First-principles data

gadolinium copper tin sulfide (Gd$_3$CuSnS$_7$) [P6$_3$] | r²SCAN and HSE06 | k²_max (thickness-shear mode) 9.7 % | maximum e$_{31}$,f of a clamped film 0.81 C/m2 | largest piezoelectric energy harvesting (PEH) figure of merit 4.6 GPa
Ga2 Ge1 O4 [Ama2] | r2SCAN | k²_max (thickness-shear mode) 26.1 % | maximum e$_{31}$,f of a clamped film 0.85 C/m2 | largest piezoelectric energy harvesting (PEH) figure of merit 10.6 GPa
bismuth magnesium aluminum oxide (BiMg$_2$AlO$_6$) [R3] | r2SCAN | k²_max (thickness-shear mode) 0.8 % | maximum e$_{31}$,f of a clamped film 0.33 C/m2 | largest piezoelectric energy harvesting (PEH) figure of merit 0.93 GPa
As3 Ge2 Mg2 P1 [C2] | r2SCAN | k²_max (thickness-shear mode) 0.3 % | maximum e$_{31}$,f of a clamped film 0.11 C/m2 | largest piezoelectric energy harvesting (PEH) figure of merit 0.1 GPa
yttrium aluminum selenide (Y$_3$AlSe$_6$) [Cmc2$_1$] | r²SCAN+rVV10 and r²SCAN | k²_max (thickness-shear mode) 0.1 % | maximum e$_{31}$,f of a clamped film 0.15 C/m2 | largest piezoelectric energy harvesting (PEH) figure of merit 0.21 GPa
silver aluminum telluride [I$\bar{4}$2d] | r²SCAN+rVV10 and r²SCAN | k²_max (thickness-shear mode) 0.9 % | maximum e$_{31}$,f of a clamped film 0.13 C/m2 | largest piezoelectric energy harvesting (PEH) figure of merit 0.2 GPa
strontium zinc phosphide (Sr$_2$ZnP$_2$) [Cmc2$_1$] | r²SCAN+rVV10 and r²SCAN | k²_max (thickness-shear mode) 27.1 % | maximum e$_{31}$,f of a clamped film 1.79 C/m2 | largest piezoelectric energy harvesting (PEH) figure of merit 18.6 GPa
Sr2Zn2O2TeS [P3m1] | r2SCAN | k²_max (thickness-shear mode) 4.9 % | maximum e$_{31}$,f of a clamped film 0.47 C/m2 | largest piezoelectric energy harvesting (PEH) figure of merit 2.3 GPa
CTAS (CTAS) | r2SCAN | k²_max (thickness-shear mode) 3.0 % | maximum e$_{31}$,f of a clamped film 0.77 C/m2 | largest piezoelectric energy harvesting (PEH) figure of merit 4.8 GPa
barium lutetium oxide (Ba$_3$Lu$_4$O$_9$) [R32] | r2SCAN | k²_max (thickness-shear mode) 0.1 % | maximum e$_{31}$,f of a clamped film 0.26 C/m2 | largest piezoelectric energy harvesting (PEH) figure of merit 0.4 GPa
lead zirconium titanium oxide (Pb$_3$Zr$_2$TiO$_9$) [Cm] | r2SCAN | k²_max (thickness-shear mode) 58.9 % | maximum e$_{31}$,f of a clamped film 6.91 C/m2 | largest piezoelectric energy harvesting (PEH) figure of merit 57.2 GPa
Au2SnS3 [Cmc21] | r²SCAN+rVV10 and r²SCAN | k²_max (thickness-shear mode) 1.8 % | maximum e$_{31}$,f of a clamped film 0.19 C/m2 | largest piezoelectric energy harvesting (PEH) figure of merit 0.45 GPa
NaBaP [P-62m] | r²SCAN+rVV10 and r²SCAN | k²_max (thickness-shear mode) 0.0 % | maximum e$_{31}$,f of a clamped film 0.04 C/m2 | largest piezoelectric energy harvesting (PEH) figure of merit 0.01 GPa
Al1 B1 Cu2 Se4 [I$\bar{4}$] | r2SCAN | k²_max (thickness-shear mode) 0.2 % | maximum e$_{31}$,f of a clamped film 0.14 C/m2 | largest piezoelectric energy harvesting (PEH) figure of merit 0.2 GPa
yttrium bismuth manganese oxide (YBi$_2$MnO$_6$) [P1] | r²SCAN+U and HSE06 | k²_max (thickness-shear mode) 16.4 % | maximum e$_{31}$,f of a clamped film 3.04 C/m2 | largest piezoelectric energy harvesting (PEH) figure of merit 21.2 GPa
Ag2 Ge1 S2 Se2 Sr1 [C2] | r2SCAN | k²_max (thickness-shear mode) 5.7 % | maximum e$_{31}$,f of a clamped film 0.56 C/m2 | largest piezoelectric energy harvesting (PEH) figure of merit 2.0 GPa